Calculations on tetragonal AgGaS2 with DFT (r2SCAN) yield a static dielectric constant of 9.0. Measurements on AgGaS2 (I-42d) find a static permittivity of 8.37 (chalcopyrite). Calculations on AgCoPdO4 in Imma with r2SCAN+U yield a static dielectric constant of 14.9. Calculations on orthorhombic KC3O3 in Fddd with DFT (r2SCAN) yield a static dielectric constant of 5.9. With r2SCAN and r2SCAN+rVV10, we obtain for tetragonal CsAuO in I4/mmm a static dielectric constant of 6.9. Calculations on Cs3AlO3 in P21/c with DFT (r2SCAN) yield a static dielectric constant of 11.1. Calculations on tetragonal Eu2MnSi2O7 in P-421m with PBEsol+U yield a static dielectric constant of 10.3. With DFT (r2SCAN), we obtain for stephanite (Ag5SbS4) a static dielectric constant of 17.0. Calculations on triclinic ordered PbZr0.75Ti0.25O3 in P1 with DFT (r2SCAN) yield a static dielectric constant of 88.8. Experimentally, PbZr0.75Ti0.25O3 (alloy) has a static permittivity of 380 (ceramic, doped with 1 mol% Nb2O5). Calculations on rhombohedral Ga4B6O15 in R3 with DFT (r2SCAN) yield a static dielectric constant of 6.2. Calculations on KMnCl3 in P4/mbm with r2SCAN+U and HSE06 yield a static dielectric constant of 13.4. With r2SCAN+U and HSE06, we obtain for hexagonal GaVO3 in P63/mmc a static dielectric constant of 38.5. Calculations on cubic Li2PtH6 in Fm-3m with DFT (r2SCAN) yield a static dielectric constant of 12.3. With DFT (r2SCAN), we obtain for tetragonal Ag2PdF4 in I4/mmm a static dielectric constant of 7.2. With r2SCAN+U and HSE06, we obtain for orthorhombic RbVOF3 in Pbam a static dielectric constant of 6.5. Calculations on hexagonal BiTa7O19 in P-6c2 with DFT (r2SCAN) yield a static dielectric constant of 51.5. With DFT (r2SCAN), we obtain for trigonal ordered In0.5Ga0.5F3 in P-31c a static dielectric constant of 6.2.